r²SCAN+rVV10 predicts that Ti$_3$Al(0001) [P6$_3$/mmc] on top of Ba$_3$P$_2$O$_8$(0001) [R$\bar{3}$m] has a shortest nearest-neighbour distance across the interface of 2.20 angstrom and an interface dipole of 4.65 eV.
r²SCAN+rVV10 predicts that TiN(100) [Fm$\bar{3}$m] on top of NbRuSb(110) [F$\bar{4}$3m] has a shortest nearest-neighbour distance across the interface of 2.29 angstrom and an interface dipole of -1.29 eV.
r²SCAN+rVV10 with HSE06 band edges gives the MgS(100) [Fm$\bar{3}$m]/SiO$_2$(100) [I$\bar{4}$2d] interface a valence band step from SiO$_2$ to MgS of 3.02 eV and a conduction band step from SiO$_2$ to MgS of -0.973 eV.
r²SCAN+rVV10 predicts that Ti(0001) [P6$_3$/mmc] on top of HfO$_2$(110) [Fm$\bar{3}$m] has a shortest nearest-neighbour distance across the interface of 1.94 angstrom and an interface dipole of 2.82 eV.